First-principles data

compound; system; functional; surface energy [J/m²]
(0001) α-quartz germanium dioxide surface; 7.6-Å-thick slab; PBEsol; 0.8